First-principles data

hybrid DFT (HSE06) gives Li on Zn's site next to W on In's site in InGaZnO4 (space group P2/m) (Ga and Zn ordered in rows, charge 0, spin 1, on the In site with 6 O at a mean 2.19 Å, about C1 symmetry, nucleus: O with 1 W at 1.98 Å, 1 Li at 2.05 Å and 2 In at 2.17 to 2.21 Å, 1.98 Å from the atom with the most spin) (remark: sensitive to the k-mesh) a principal component of A(¹⁷O) with the smallest absolute value of 0.68 MHz, an oxygen-17 hyperfine interaction tensor eigenvalue with the middle absolute value of 2.49 MHz, a ¹⁷O principal hyperfine coupling constant (largest in magnitude) of -9.70 MHz and a core-polarisation term of the isotropic ¹⁷O HFCC of 0.75 MHz.

hybrid DFT (HSE06) predicts that a pair made of an O vacancy and Ti incorporated on the Mg sublattice in periclase (MgO) (charge +1, spin 1/2, about C2v symmetry, nucleus: O with 1 Ti at 2.01 Å and 5 Mg at 2.14 to 2.22 Å, 2.01 Å from the atom with the most spin, mean of 2 alike) has a principal component of A(¹⁷O) with the smallest absolute value of 2.34 MHz, an oxygen-17 hyperfine interaction tensor eigenvalue with the middle absolute value of 3.45 MHz, a ¹⁷O principal hyperfine coupling constant (largest in magnitude) of 3.85 MHz and a core-polarisation term of the isotropic ¹⁷O HFCC of -1.78 MHz.

hybrid DFT (HSE06) predicts that a pair made of Ta incorporated on the Hf sublattice and Sr incorporated on the Hf sublattice in monoclinic HfO₂ (space group P2₁/c, No. 14) (charge -2, spin 1/2, about C1 symmetry, nucleus: O with 1 Ta at 2.04 Å and 2 Hf at 2.06 to 2.12 Å, 2.04 Å from the atom with the most spin) has a principal component of A(¹⁷O) with the smallest absolute value of -3.22 MHz, an oxygen-17 hyperfine interaction tensor eigenvalue with the middle absolute value of 6.30 MHz, a ¹⁷O principal hyperfine coupling constant (largest in magnitude) of 8.08 MHz and a core-polarisation term of the isotropic ¹⁷O HFCC of 0.99 MHz.

hybrid DFT (HSE06) gives Nb incorporated on the Al sublattice in sapphire (Al₂O₃) (charge +1, spin 1/2, about C1 symmetry, nucleus: O with 3 Al at 1.86 to 1.99 Å and 1 Nb at 2.01 Å, 2.01 Å from the atom with the most spin) a principal component of A(¹⁷O) with the smallest absolute value of 6.28 MHz, an oxygen-17 hyperfine interaction tensor eigenvalue with the middle absolute value of 6.83 MHz, a ¹⁷O principal hyperfine coupling constant (largest in magnitude) of -15.2 MHz and a core-polarisation term of the isotropic ¹⁷O HFCC of 4.06 MHz.

hybrid DFT (HSE06) gives Al on Si's site next to O on N's site in Si2N2O (space group Cmc21) (charge -1, spin 1/2, about C1 symmetry, nucleus: O with 2 Si at 1.62 to 1.63 Å, 3.54 Å from the atom with the most spin) (remark: this charge is never the stable one) a principal component of A(¹⁷O) with the smallest absolute value of -5.71 MHz, an oxygen-17 hyperfine interaction tensor eigenvalue with the middle absolute value of -5.73 MHz, a ¹⁷O principal hyperfine coupling constant (largest in magnitude) of -9.81 MHz and a core-polarisation term of the isotropic ¹⁷O HFCC of 0.77 MHz.

hybrid DFT (HSE06) gives a pair made of Zn incorporated on the Ga sublattice and Mg incorporated on the Ga sublattice in β-Ga₂O₃ (space group C2/m, No. 12) (charge -1, spin 1/2, on the Ga site with 4 O at a mean 1.84 Å and the Ga site with 6 O at a mean 2.00 Å, about C1 symmetry, nucleus: O with 1 Ga at 1.88 Å, 1 Zn at 1.99 Å and 1 Mg at 2.07 Å, with the most spin) a principal component of A(¹⁷O) with the smallest absolute value of 63.8 MHz, an oxygen-17 hyperfine interaction tensor eigenvalue with the middle absolute value of 65.1 MHz, a ¹⁷O principal hyperfine coupling constant (largest in magnitude) of -305 MHz and a core-polarisation term of the isotropic ¹⁷O HFCC of 105 MHz.

hybrid DFT (HSE06) gives a pair made of Ta incorporated on the Hf sublattice and Mg incorporated on the Hf sublattice in ordered Hf₀.₅Zr₀.₅O₂ (space group Pc, No. 7) (polar orthorhombic phase, Hf and Zr in alternate (001) planes, charge -2, spin 1/2, about C1 symmetry, nucleus: O with 2 Zr at 2.11 to 2.18 Å, 1 Mg at 2.14 Å and 1 Ta at 2.19 Å, 2.19 Å from the atom with the most spin) a principal component of A(¹⁷O) with the smallest absolute value of 3.76 MHz, an oxygen-17 hyperfine interaction tensor eigenvalue with the middle absolute value of 5.30 MHz, a ¹⁷O principal hyperfine coupling constant (largest in magnitude) of -7.48 MHz and a core-polarisation term of the isotropic ¹⁷O HFCC of 1.74 MHz.

hybrid DFT (HSE06) predicts that a pair made of F incorporated on the O sublattice and B incorporated on the Si sublattice in hafnon (HfSiO₄) (charge -1, spin 1/2, about Cs symmetry, nucleus: O with 1 Si at 1.65 Å and 2 Hf at 2.08 to 2.25 Å, 2.85 Å from the atom with the most spin, mean of 2 alike) (remark: this charge is never the stable one) has a principal component of A(¹⁷O) with the smallest absolute value of -42.7 MHz, an oxygen-17 hyperfine interaction tensor eigenvalue with the middle absolute value of -42.8 MHz, a ¹⁷O principal hyperfine coupling constant (largest in magnitude) of -62.8 MHz and a core-polarisation term of the isotropic ¹⁷O HFCC of 4.51 MHz.

hybrid DFT (HSE06) predicts that Fe incorporated on the Ge sublattice in tetragonal GeO₂ (charge +1, spin 3/2, about D2h symmetry, nucleus: O with 1 Fe at 1.88 Å and 2 Ge at 1.91 Å, 1.88 Å from the atom with the most spin, mean of 2 alike) has a principal component of A(¹⁷O) with the smallest absolute value of -4.90 MHz, an oxygen-17 hyperfine interaction tensor eigenvalue with the middle absolute value of 5.15 MHz, a ¹⁷O principal hyperfine coupling constant (largest in magnitude) of -11.8 MHz and a core-polarisation term of the isotropic ¹⁷O HFCC of -0.97 MHz.

hybrid DFT (HSE06) predicts that a pair made of O incorporated on the C sublattice and Mg incorporated on the Si sublattice in 4H-SiC (4H polytype, charge +1, spin 1/2, on the hexagonal site of C and the quasi-cubic site of Si, about C1 symmetry, nucleus: O with 3 Si at 1.91 to 1.92 Å and 1 Mg at 2.09 Å, part of the defect, 3.49 Å from the atom with the most spin) has a principal component of A(¹⁷O) with the smallest absolute value of 0.75 MHz, an oxygen-17 hyperfine interaction tensor eigenvalue with the middle absolute value of 2.11 MHz, a ¹⁷O principal hyperfine coupling constant (largest in magnitude) of 2.20 MHz and a core-polarisation term of the isotropic ¹⁷O HFCC of 0.21 MHz.